Simulation summary

HSE06+D3(BJ) gives monoclinic C10H10Cl4N2Pt (space group #12) (at 1.5 GPa) a computed bandgap of 2.09 eV. BEEF-vdW predicts that orthorhombic Ti3In (space group #63) has a computed bandgap of 0.00 eV. r2SCAN+D3(BJ) predicts that monoclinic C4OS5 (space group #7) (at 8 GPa) has a computed bandgap of 1.33 eV. HSE06@PBE gives rhombohedral Li7NbO6 (space group #146) a computed bandgap of 5.80 eV. DFT (r2SCAN) gives rhombohedral Y2CS (space group #166) (remark: doubtful: the gap is so narrow that the bands may be crossed or inverted) a computed bandgap of 0.12 eV. hybrid DFT (HSE06) gives thoreaulite (Ta2SnO6) a computed bandgap of 2.99 eV. optB88-vdW gives rhombohedral InGaMgO4 (space group #160) (+1.6% biaxial strain in the (0001) plane, other dimensions held) a computed bandgap of 1.65 eV. hybrid DFT (HSE06) gives hexagonal CdWN2 (space group #194) (on the lattice of ZnWN2) a computed bandgap of 1.07 eV.